At the RPBE on r2SCAN geometries level, dissolved Rh in WN (space group Pm-3m) (rich limits set by the pure elements or spontaneous vacancies, ignoring other compounds) (remark: not checked against measurements) shows an activation energy for interstitial diffusion at equilibrium under W-rich conditions, referenced to the most stable site of 5.02 eV and an activation energy for interstitial diffusion at equilibrium under N-rich conditions, referenced to the most stable site of 5.50 eV.
At the PBEsol on r2SCAN geometries level, dissolved W in orthorhombic IrSi (space group #62) (rich limits from the elemental reference phases or the onset of spontaneous vacancy formation, neglecting secondary compound phases) (remark: not checked against measurements) shows an activation energy for interstitial diffusion at equilibrium under Ir-rich conditions, referenced to the most stable site of 3.88 eV and an activation energy for interstitial diffusion at equilibrium under Si-rich conditions, referenced to the most stable site of 4.89 eV.
According to PBEsol on r2SCAN geometries, dissolved Al in Pd2Si (space group P-62m) (rich limits set by the pure elements or spontaneous vacancies, ignoring other compounds) (remark: not checked against measurements; this route is in doubt) has an activation energy for interstitial diffusion at equilibrium under Pd-rich conditions, referenced to the most stable site of 5.40 eV and an activation energy for interstitial diffusion at equilibrium under Si-rich conditions, referenced to the most stable site of 3.60 eV.
At the DFT (r2SCAN) level, dissolved Pd in cubic W (space group #223) (remark: this method missed its lab check) shows an equilibrium activation enthalpy of interstitial diffusion, with its most stable site as the zero of energy of 7.38 eV.